[HSE] As1 P2 Rb2 (space group Fmmm), neutral vacant phosphorus site, 30 atoms per supercell: calculated widest gap near the Fermi level = 0.607 eV, calculated gap between filled and empty levels = 0.607 eV, net spin moment of the cell = 1 μB, largest spin moment on one atom = 0.163 μB
[PET-OMat-S (machine-learned potential)] C3 Hf4 O1 (space group Cmmm), carbon-site silicon (site 1 of 2), 1/12 substitution: substitution energy = 3.98 eV
[r2SCAN+rVV10] Ag3 Al1 Ca2 Sn4 (space group P-4m2), neutral vacant silver site (5-fold site), vs. pure elements, 30 atoms/cell: defect formation energy = 0.28 eV
[HSE] Co1 Ir1 La6 (space group R-3), cobalt-site palladium, 1/4 substitution: density of states within about 0.4 eV of the Fermi level = 0.898 states/eV per atom
[vdW-DF3-opt2] Cu2 O5 Y2(100) (space group C2/m), t_film = 11.5 Å: density of states within about 0.2 eV of the Fermi level = 0.304 states/eV per atom
[optB88-vdW] Co1 Mo2 Ni2 Si4 (space group Imm2) (remark: doubtful: it includes the strain energy of another functional's geometry): energy of formation = -0.09 eV/atom
[MACE-MPA-0 (machine-learned potential)] AcZnPO (space group R-3m), neutral H interstitial, 32-atom cell, from the pure elements: defect formation energy = 1.10 eV
[GGA-PBEsol] Au1 Cu1 Hf1 In1(110) (space group F-43m), t_film = 6.9 Å: surface energy = 1.42 J/m2
[optPBE-vdW] Zr4CO (space group Pnc2), neutral Zr vacancy (next to 2 C and 1 O), 24-atom cell, from the pure elements (remark: doubtful: it includes the strain energy of another functional's geometry): defect formation energy = 3.67 eV
[r²SCAN] NiPO4 (space group I41md): hole mass (harmonic mean over directions) = 2.093 m_e, largest spin moment on one atom = 0.982 μB
[HSE] Cu3 K1 Se2 (space group C2/m), neutral potassium self-interstitial, vs. pure elements, 36 atoms/cell (remark: doubtful: it includes the strain energy of another functional's geometry): defect formation energy = 2.32 eV
[r2SCAN+SOC] Au3 Mg1 Pd3 (space group P63/m): density of states within about 0.4 eV of the Fermi level = 0.311 states/eV per atom
[HISS] Ti4CO5 (space group C2/m), (100) surface, 18.3 Å film: work function = 3.08 eV
[r2SCAN+D3(BJ)] Pt2 Se8 Sn1 Ta1 (space group Pm), neutral tantalum self-interstitial, 24 atoms per supercell: density of states within about 0.4 eV of the Fermi level = 0.330 states/eV per atom
[DFT-LDA] Mg1 Sn1 Zr6 (space group P-6m2), neutral vacant zirconium site (site 1 of 2), 24 atoms per supercell: density of states within about 0.4 eV of the Fermi level = 1.062 states/eV per atom
[SevenNet-l3i5 (machine-learned potential)] Mo3 Se8 Ti1 (space group Pmm2), selenium-site antimony (site 3 of 4), 1/16 substitution (remark: doubtful: it includes the strain energy of another functional's geometry): substitution energy = 1.28 eV
[GGA-PBEsol] bct tin(001) (space group I4/mmm), t_film = 16.9 Å: mean distance to the nearest neighbour = 3.161 Å, distance between the film's outermost nuclei = 14.85 Å, shortest distance between two atoms = 3.097 Å
[HSE] La3 Mn2 N5(100) (space group Immm), t_film = 3.6 Å (remark: not the ground state; doubtful): calculated band gap = 0.44 eV
[HSE] B2 Pt5 (space group P-1), neutral platinum self-interstitial, B-rich limit, 28-atom supercell (remark: doubtful: it includes the strain energy of another functional's geometry): defect formation energy = 2.11 eV
[r²SCAN] SnSe2 (tin diselenide), selenium-site phosphorus in a sheet, 1/24 substitution: substitution energy = 2.23 eV
[HISS] H6 Li1 Rb2 Rh1(11-20) (space group P-3m1), t_film = 11.8 Å: ionization energy = 5.64 eV
[optB86b-vdW] Ge4 Pd1 Rh3 Sr2 (space group P-4m2): density of states within about 0.4 eV of the Fermi level = 0.625 states/eV per atom
[GGA-PBEsol] C1 Zr3, (11-20) surface slab, roughly 8 Å in thickness, outermost Zr sites occupied by Ti: density of states within about 0.2 eV of the Fermi level = 1.157 states/eV per atom
[HSE] Hf1 Mo1 Sb4 (space group Cm), antimony-site arsenic (next to 3 Hf and 2 Mo), 1/32 substitution: calculated gap between filled and empty levels = 0.037 eV